Computed values

| Formula | Space group | System | Theory | Remark | Result |
|---|---|---|---|---|---|
| reaction Ir(EtCp)(cod)* → Ir(cyclo[C(CHCH3)CHCHCHCH])(cod)* + H* on Ir(111) precovered with 5.6 CO per nm² | - | 1.61 nm² cell, cod: 1,5-cyclooctadiene | harmonic transition-state theory on optB88-vdW//rev-vdW-DF2 | the same calculation in rev-vdW-DF2 missed its lab check on clean surfaces' barriers; the barrier may be too high, as the path starts above the reactants' lowest state; only an estimate, as no saddle converged; may be too fast, as any rise to the separated fragments isn't counted | log10 k_fwd (s⁻¹) at 200 °C 2.0; log10 k_fwd (s⁻¹) at 300 °C 3.9; log10 k_fwd (s⁻¹) at 400 °C 5.3 |
| zinc-blende AlAs | F-43m | vacancy of Al, net spin 3 μB at charge 0 and 2 μB at charge -1 | HISS | the spin is unsure; the carrier changes its orbital on the way; from an extrapolated curve; such barriers missed their lab check, and real ones can be far lower | classical barrier to electron trapping by the defect in charge state 0, from configuration-coordinate curves 0.72 eV; height of the crossing point above the initial-state minimum in the configuration coordinate diagram, hole capture at q = -1 0.60 eV |
| GaN | - | iron-calcium pair (FeGa–CaGa), charge +1, spin 5/2, about Cs symmetry, nucleus: Ga with 4 N at 1.92 to 1.97 Å, 5.29 Å from the atom with the most spin | r2SCAN on HSE06 geometries | the ground state is unsure | ⁶⁹Ga quadrupolar coupling constant CQ 18.1 MHz; spin density integrated over the atom's Voronoi cell -0.006 electrons |
| amorphous oxide with a metal composition of In:Ga:Zn = 1:3:2 | - | Zn atom (bonded to 5 O; 3.79 Å from the defect) at an O vacancy holding one H (charge -1; as H on metal; the missing O was bonded to 2 In, 1 Ga and 1 Zn; nearest metals Ga at 2.1 Å, In at 2.2 Å, Zn at 2.2 Å, In at 2.4 Å and Zn at 3.2 Å) | HSE06 on r2SCAN geometries | such values missed their lab check; a learned potential made the glass; it may ionize in a larger cell; metals trap two of the electrons, and in HSE06 such forms are almost never as stable as charge +1 | ⁶⁷Zn quadrupole coupling constant (C_Q) 26.5 MHz |
| orthorhombic CN4Si2 | Aea2, orthorhombic | interstitial tantalum (Ta(i)), Δμi = 0 for all elements, relative to the elemental phases | r2SCAN with HSE06 band edges + a polaron self-interaction correction | a lower state may be missing; not checked against measurements | defect formation enthalpy with the Fermi energy at midgap 2.14 eV; preferred defect charge q with the electron chemical potential at mid-gap 0.00 e |
| pristine rhodium (111) substrate | - | C atom (in CH3; bonded to 3 H, and to 3 Rh of the surface) of the adsorbed product of the step NMe2* → NMe* + CH3* (earlier: NMe2 is adsorbed alone), surface coverage 1.01 nm⁻² | r2SCAN on r2SCAN+rVV10 geometries | the product may have lower forms | ground-state partial charge on C from Bader analysis -0.40 e; Bader charge of C with the core hole (hole charge included) -1.15 e; increase in the adsorbate's Bader electron population with the core hole (an overestimate of the charge transfer) 0.73 |
| tetragonal SrTiO3 | I4/mcm | Cd on Ti's site, net spin 1 μB at charge -1 and 0 μB at charge -2 | HISS | one charge is never the lowest (negative U); depends on the cell's size; may include a distortion of the host itself; from an extrapolated curve; such values missed their lab check | Franck–Condon energy EFC in final charge state -1, from the ground-state geometry of initial charge state -2 1.39 eV; Huang–Rhys factor S for relaxation in charge state -1 from the geometry of charge state -2 48 |
| B_i near the SiO2/Si3N4 interface | - | 1.1 Å into the amorphous Si3N4 from interface 2, bonded to 1 N + 2 O at charge +3, bonded to 1 N + 1 O + 1 Si at charge -1 | HSE06 | one site in one model; a metastable level; the glass itself may hold the carrier; includes a wider rearrangement of the stack; its rebonding leaves an atom further out short of a bond; the defect moves or rebonds away from this site; this method missed its lab check; includes rebonding | vertical trap level ET − EV(a-Si3N4) for charge +2 → +1 3.07 eV; reorganisation energy released in charge state +1 after vertical charge transition from +2 2.49 eV; configuration coordinate displacement ΔQ for the +2/+1 transition 15.9 amu^½ Å |
| reaction Ti(N(CH3)2)2Cl2* → Ti(N(CH3)2)Cl2* + N(CH3)2* on Si-terminated C54-TiSi2(111) precovered with 8.8 Cl per nm² | - | surface cell area 1.36 nm² | harmonic transition-state theory on r2SCAN+rVV10//rev-vdW-DF2 | the same calculation in rev-vdW-DF2 missed its lab check on clean surfaces' barriers; the surface itself rearranges; counts from the reactant's rearranged layer; the top may be too high, as its layer is in a higher form than the reactant's; the search may have missed a lower arrangement of the layer; may include a further rebuilding of the surface; DFT didn't follow the whole path; may be too fast, as any rise to the separated fragments isn't counted | log10 of the probability of reaction per impinging gas molecule at 300 °C, provided the layer does not block it -41.4 |
| low-cristobalite SiO2(101) (single-silanol coverage: 4.9 nm⁻²) | - | band of the antisymmetric Ru-C stretch of C bonded to O and Ru (mixed with the torsion of OH bonded to Si; one mode per cell) at the reacting site after the step Ru(chd)(CO)3 → Ru(chd)(CO)2* + CO (chd = 1,3-cyclohexadiene), cell area 1.6 nm² | r2SCAN+rVV10 | not checked against measurements; the product may have lower forms | per-cell infrared absorption intensity for light polarized normal to the surface 2.2 km/mol |
| O vacancy in amorphous In–W–O with a cation ratio In:W of 5:1 | - | mean value over the sites | HSE06 | a learned potential made the glass; probably too shallow; leaves out levels buried in the valence band, so may be too shallow | occupied defect-state KS energy minus CBM energy, charge 0 -1.57 eV |
| cubic CHf | Fm-3m, cubic | silver diffusion by exchange with a vacancy, substitutional on the Hf site, paired with a Hf vacancy, chemical potentials limited by the elemental phases or spontaneous vacancy formation, competing compounds neglected | PBEsol on r2SCAN geometries | the same calculation in r2SCAN missed its lab check; an upper bound; a lower path may be missing; diffusion in real samples may be far faster | Ea for diffusion, equilibrium cv, Hf-rich 11.58 eV; Ea for diffusion, equilibrium cv, C-rich 10.36 eV |
| pristine (110) facet of W | - | ordered monolayer of the carboxylic acid C12H22O2 (R-COOH → RCOO* + ½ H2, R = undec-10-enyl), 2-molecule cell, 4.04 molecules/nm² | rev-vdW-DF2 | this kind of calculation missed its lab check; such changes were mostly too negative; a carboxylate has bent over, and binds through its carbon too | ΔWF upon coating -1.32 eV |
| argutite (GeO2) | - | interstitial aluminum (Al(i)), charge state +3, free-carrier scattering neglected, directionally averaged | r2SCAN + T-matrix and Boltzmann transport | this method missed its lab check on dopants that give free carriers; the defect's scattering is probably a little low | defect concentration nd that lowers κL by 10% at 300 K 1e+19 cm^-3; defect concentration nd that lowers κL by 50% at 300 K 1.6e+20 cm^-3 |
| θ-Al2O3 | C2/m | Mg on Al's site next to N on O's site, charge +1, spin 1/2, on the O site with 3 Al at a mean 1.83 Å and the Al site with 6 O at a mean 1.93 Å, about C1 symmetry, nucleus: Mg with 5 O at 1.94 to 2.08 Å, part of the defect, 2.75 Å from the atom with the most spin | PBEsol on HSE06 geometries | - | e²qQ/h for ²⁵Mg 14.3 MHz; spin density integrated over the atom's Voronoi cell 0.010 electrons |
| zinc blende AlN co-doped with 12.5% Ga and 12.5% Gd on the cation sites | - | no applied stress, one SQS realization with cell contents Al36Ga6Gd6N48 | r2SCAN+rVV10 | - | ECN(N) 3.7; average bond length of N 1.923 angstrom |